{"compound": "Cs2SnGeBr3Cl3", "space_group": "Pmmm", "method": "PET-OMat-S (machine-learned potential)", "Voigt–Reuss–Hill shear modulus [GPa]": 10.51, "VRH Young's modulus [GPa]": 27.28, "highest Gamma-point phonon wavenumber of the calculated cell [cm^-1]": 220.3}
{"compound": "Ti2PtNiSi2", "space_group": "Pmc21", "method": "PET-OMat-S+D3(BJ) (machine-learned potential)", "Voigt–Reuss–Hill shear modulus [GPa]": 101.6, "VRH Young's modulus [GPa]": 259.2, "ν_VRH": 0.276, "vL (polycrystal) [km s⁻¹]": 6.297, "shear sound speed (polycrystalline) [km s⁻¹]": 3.502, "Debye characteristic temperature from elastic data [K]": 487.0}
{"compound": "Cd3Hg2Zn2Te7", "space_group": "R3m", "method": "PET-OMat-S+D3(BJ) (machine-learned potential)", "Voigt–Reuss–Hill shear modulus [GPa]": 13.96, "VRH Young's modulus [GPa]": 37.62, "elastic modulus C11 [GPa]": 62.17, "elastic modulus C12 [GPa]": 30.32, "elastic modulus C13 [GPa]": 27.87, "elastic modulus C33 [GPa]": 72.81}
{"compound": "Ni2Au", "space_group": "C2/m", "method": "MACE-MPA-0 (machine-learned potential)", "Voigt–Reuss–Hill shear modulus [GPa]": 52.17, "VRH Young's modulus [GPa]": 140.9}
{"compound": "Ga7As4Sb3", "space_group": "R3", "method": "PBE", "Voigt–Reuss–Hill shear modulus [GPa]": 32.78, "VRH Young's modulus [GPa]": 81.13, "elastic modulus C11 [GPa]": 99.99, "elastic modulus C12 [GPa]": 30.14, "elastic modulus C13 [GPa]": 24.18, "elastic modulus C33 [GPa]": 106.7}
{"compound": "In4PN3", "space_group": "P-43m", "method": "r2SCAN", "Voigt–Reuss–Hill shear modulus [GPa]": 44.76, "VRH Young's modulus [GPa]": 118.6, "excess enthalpy over a mechanical mixture of F-43m InP and F-43m InN [meV per atom]": 133.4, "ν_VRH": 0.325, "empirically predicted hardness HV [GPa]": 6.758, "vL (polycrystal) [km s⁻¹]": 5.284}
{"compound": "YGaAlN3", "space_group": "Cm", "method": "SevenNet-0 (machine-learned potential)", "Voigt–Reuss–Hill shear modulus [GPa]": 61.15, "VRH Young's modulus [GPa]": 161.5, "ν_VRH": 0.320, "vL (polycrystal) [km s⁻¹]": 6.930, "shear sound speed (polycrystalline) [km s⁻¹]": 3.564, "Debye characteristic temperature from elastic data [K]": 504.3}
{"compound": "Na4TiSnO6", "space_group": "C2", "method": "MACE-MPA-0 (machine-learned potential)", "Voigt–Reuss–Hill shear modulus [GPa]": 52.81, "VRH Young's modulus [GPa]": 130.8, "highest Gamma-point phonon wavenumber of the calculated cell [cm^-1]": 595.0, "excess enthalpy over a mechanical mixture of C2/c Na2TiO3 and C2/c Na2SnO3 [meV per atom]": 19.75, "ν_VRH": 0.238, "vL (polycrystal) [km s⁻¹]": 6.146}
{"compound": "In3Ga2P3As2", "space_group": "Imm2", "method": "PBEsol", "Voigt–Reuss–Hill shear modulus [GPa]": 35.07, "VRH Young's modulus [GPa]": 89.67}
{"compound": "In4AlGaP4As2", "space_group": "Cm", "method": "PET-OMAD-S (machine-learned potential)", "Voigt–Reuss–Hill shear modulus [GPa]": 31.32, "VRH Young's modulus [GPa]": 80.88, "highest Gamma-point phonon wavenumber of the calculated cell [cm^-1]": 401.1, "excess enthalpy over a mechanical mixture of Cm In2GaP2As and Cm In2AlP2As [meV per atom]": -2.365}
{"compound": "BaAgCuO2", "space_group": "C2/c", "method": "r2SCAN", "Voigt–Reuss–Hill shear modulus [GPa]": 21.57, "VRH Young's modulus [GPa]": 58.62, "ν_VRH": 0.359, "vL (polycrystal) [km s⁻¹]": 3.889, "shear sound speed (polycrystalline) [km s⁻¹]": 1.825, "Debye characteristic temperature from elastic data [K]": 235.7}
{"compound": "Pt3Au2Cu", "space_group": "C2/m", "method": "PET-MAD-S 1.6 (machine-learned potential)", "Voigt–Reuss–Hill shear modulus [GPa]": 49.28, "VRH Young's modulus [GPa]": 136.0}